Simulation summary

Compound; Case; Functional; Back-bond scission count per cell
hydroxylated m-HfO2(001) (7.6 bridging OH nm⁻²) after exchange of 5.7 OH nm⁻² for Cl; 1.05 nm² supercell; r²SCAN+rVV10; 0.0